{"formula": "Mo2WTaGe4Si4", "sg": "Imm2, #44", "xc": "LDA", "remark": "doubtful: it includes the strain energy of another functional's geometry", "ΔE_mix vs. Amm2 WMoGe2Si2 and Amm2 TaMoGe2Si2 [meV/atom]": 0.802}